1. Ge(110), with one F on each top Ge atom, etch step (*Ge)GeF3 + H(g) → *Ge• + GeHF3(g) (H• breaking the last Ge-Ge back bond; once the site has reacted with 2 F2), 1.36 nm² cell: rev-vdW-DF2//r2SCAN+rVV10 (remark: r2SCAN+rVV10 missed its lab check on barriers; a barrierless path may exist; semilocal DFT tends to lower or remove radicals' barriers) intrinsic activation energy (relative to the adsorbed reactant) 0.21 eV, transition-state energy relative to the separated reactants 0.16 eV